First-principles data

formula & case & method & d_P-H (new bond, product) [Å] \\
\hline
InP(100)-(2×2), ending in P dimers with one H each & etch step *PH + HBr(g) → Br (on 2 In) + *PH-H (HBr splitting its H-Br bond), surface area of 1.39 nm² per cell & r2SCAN+rVV10 & 1.42 \\